| compound | space group | functional | ΔE relative to Pna21 [meV/atom] |
|---|---|---|---|
| MgN2Si | R-3m | CHGNet 0.3.0 (machine-learned potential) | 316.4 |